First-principles data

[vdW-DF2] Sc3Ir2Zn (P4/mmm, no. 123), neutral antisite iridium on the scandium sublattice (14-fold site), 24-atom supercell, elemental reference states (remark: doubtful: it includes the strain energy of another functional's geometry): formation energy = 0.93 eV
[DFT-HSE06] K4Ta3NbO12 (Im-3m, no. 229), neutral oxygen vacancy (next to 2 Ta), 40-atom simulation cell: computed widest gap near the Fermi level = 2.026 eV, computed gap between filled and empty levels = 0.000 eV, net spin moment of the cell = 2 μB, largest spin moment on one atom = 0.142 μB
[DFT (LDA)] TiPt2 (Immm), (010) surface, 11.3 Å film: work function = 4.42 eV
[mBEEF] Y5Ge6 (Cmmm, no. 65): density of states within about 0.4 eV of the Fermi level = 0.448 states/eV per atom
[r2SCAN+D3(BJ)] Cd2SnBr6 (C2/m, no. 12), neutral bromine vacancy (next to 1 Cd and 2 Sn), 36-atom simulation cell: net spin moment of the cell = 1 μB, largest spin moment on one atom = 0.177 μB
[DFT-PBEsol] Ca2Pd3Sb2 (C2/m, no. 12), neutral antimony vacancy, 28-atom supercell, elemental reference states: formation energy = 2.31 eV
[HSE03] Hf2Ga2Al (100) surface (Fdd2, no. 43), 7.0-Å-thick slab: computed band gap = 0.00 eV
[DFT-r2SCAN] FeCo3Pt4 (I4/mmm, no. 139), neutral antisite cobalt on the iron sublattice, 32-atom simulation cell: density of states within about 0.4 eV of the Fermi level = 0.658 states/eV per atom, spin polarisation near the Fermi level = -56.79 %, net spin moment of the cell = 42.99 μB, largest spin moment on one atom = 3.403 μB
[DFT-HSE06] Ca2NbN3 (C2/c), (001) surface, 10.5 Å film: mean distance to the nearest neighbour = 2.050 Å, distance between the film's outermost nuclei = 10.02 Å, shortest distance between two atoms = 1.863 Å
[DFT (LDA)] SrAgCrTe3 (010) surface (P21/m, no. 11), 6.3-Å-thick slab: work function = 4.15 eV
[r2SCAN+rVV10] Zr2MoRh (Fm-3m, no. 225): density of states within about 0.2 eV of the Fermi level = 0.761 states/eV per atom, mean Fermi velocity = 4.111 10⁵ m/s
[MS1] LaRhAl11 (P-1, no. 2), neutral aluminum vacancy (next to 9 Al, 2 La and 1 Rh), 26-atom supercell, elemental reference states (remark: doubtful: it includes the strain energy of another functional's geometry): formation energy = 0.65 eV
[DFT-r2SCAN] RbAuS2 (100) surface (Cmcm, no. 63), 14.2-Å-thick slab: surface energy = 0.19 J/m²
[DFT-r2SCAN] Sc8C2O (C2/m, no. 12): formation energy = -0.88 eV per atom
[DFT-r2SCAN] Co2AgCu2 (P3m1): density of states within about 0.4 eV of the Fermi level = 0.553 states/eV per atom, spin polarisation near the Fermi level = -49.44 %, largest spin moment on one atom = 1.931 μB
[N12] GeS2 (Fdd2, no. 43), indium-for-germanium substitution (site 1 of 2), substitution level 1/12 (remark: doubtful: it includes the strain energy of another functional's geometry): substitution energy = 1.43 eV